First-principles data

surface obtained by adding 4.6 H atoms per nm² to bare Cu(111), recoil ejection of CuH from the surface, collective kick of the CuH unit (shared ligands in) along the surface normal, outward, 9 Cu–Cu, 1 Cu–H and 2 H–Cu bonds to the surface, Cu at −0.91 Å relative to the highest atom, 0.66 nm² cell, 0 K, one 5.276 eV trajectory by r2SCAN molecular dynamics -> restoring force on CuH at 13.99 fs 0.82 eV/Å, restoring force on CuH at 27.17 fs 0.76 eV/Å, restoring force on CuH at 40.34 fs 1.88 eV/Å, restoring force on CuH at 57.94 fs 2.15 eV/Å, restoring force on CuH at 75.54 fs 1.90 eV/Å, restoring force on CuH at 102.15 fs 0.22 eV/Å